In experiments on AgBiS2 (phase not stated), the formation enthalpy is -118.6 kJ/mol (298 K, EMF). silver bismuth sulfide (AgBiS2) (P-4m2) was studied in RPA@r2SCAN, where its formation energy equals -0.18 eV atom⁻¹.
Within rVV10, gallium titanium oxide (GaTiO) (P4/nmm) is found to have a formation energy of -1.25 eV atom⁻¹.